{"formula": "AlCaF5", "sg": "Immm, No. 71", "case": "on the lattice of CaCoF5", "xc": "HSE", "theoretical energy gap [eV]": 8.9}